We ran HSE06 on the Mg_{Al}-V_{N} complex in w-AlN (charge -1, spin 1/2, about Cs symmetry, nucleus: N with 4 Al at 1.88 to 1.90 Å, 1.9 Å from the atom with the most spin) and found that its a_iso(¹⁴N) is 25.6 MHz, its ¹⁴N anisotropic hyperfine constant b (A∥ = a + 2b) is 2.34 MHz, its quadrupolar coupling constant C_Q for nitrogen-14 is -0.07 MHz, its ∫(ρ↑ − ρ↓) dV over the atom's Voronoi cell is 0.053 electrons, its s-projected spin magnetization within the atom's PAW sphere is 0.008 electrons and its site-projected net spin of p character (PAW sphere) is 0.029 electrons. We ran r²SCAN on HSE06 geometries on the C_{N}-O_{N} complex in h-BN (at the measured lattice, charge +1, spin 1/2, about Cs symmetry, nucleus: N with 3 B at 1.42 to 1.46 Å, 2.52 Å from the atom with the most spin) (remark: in a test radical the isotropic part was over 25% off the all-electron value) and found that its a_iso(¹⁴N) is 1.82 MHz and its ¹⁴N anisotropic hyperfine constant b (A∥ = a + 2b) is 1.64 MHz.